Calculations on the reaction Te-O + H2O → Te-OH + H-O of one molecule with one Te-O bond in amorphous phase of TeO2 (attack on Te bonded to 4 O, cleaving one typical 1.86 Å bond to O that bridges 2 Te at 156°) with r2SCAN on r2SCAN+rVV10 geometries (remark: not checked against measurements; a learned potential made the glass) yield an insertion energy of the intact molecule from the gas phase to a site beside the bond in the empty glass of -0.19 eV.